| Formula | Symmetry | Method | Result |
|---|---|---|---|
| LaMgZn2 | Fm-3m | DFT (r2SCAN) | interband ε2 (3 eV) 12; interband ε2 (5 eV) 5.6 |
| Heusler ScCu2Al | - | DFT (r2SCAN) | interband ε2 (0.5 eV) 17; interband ε2 (0.75 eV) 14; interband ε2 (1 eV) 21; interband ε2 (1.25 eV) 29; interband ε2 (1.5 eV) 24; interband ε2 (2 eV) 15 |
| LaGaSi | P63/mmc | DFT (r2SCAN) | interband ε2 (3 eV) 13; interband ε2 (5 eV) 7.3 |
| PdPtCu3 | C2/m | DFT (r2SCAN) | interband ε2 (3 eV) 10; interband ε2 (5 eV) 5.3 |